Within DFT (PBE), an Ag₂CuIn(11-20) slab (P3m1) (6.0 Å thick film) (remark: doubtful) is found to have a density of states within about 0.2 eV of the Fermi energy of 0.404 states/eV per atom.

Within vdW-DF-C09, the neutral tungsten vacancy (V_W) in ordered W₀.₂₅Mo₀.₇₅S₂ (P-6m2) (periodic cell with 48 atoms) is found to have a calculated occupied-unoccupied gap of 0.000 eV.